Simulation summary

1. bare W(110) versus amorphous Si3N4 with 4.3 NH2 and 4.3 NH per nm², initial uptake of HfCl4 after the inhibitor thiophene (100 Pa; a layer with a one-molecule gap in each cell wherever it stays), precursor at 10 Pa: transition-state theory on optB88-vdW//r2SCAN+rVV10 (no better than guessing on published processes) (remark: r2SCAN+rVV10 missed its lab check on sticking probabilities; first steps on ideal surfaces, not a film's selectivity; one patch of a glass that a learned potential made; the slab has a lower form; this approach missed its lab check on selectivity; uptake on Si3N4 may be too high; uptake on W(110) may be too high) log10 of the uptake rate on W(110) over that on Si3N4 (150 °C) 0.0, log10 of the uptake rate on W(110) over that on Si3N4 (250 °C) 0.0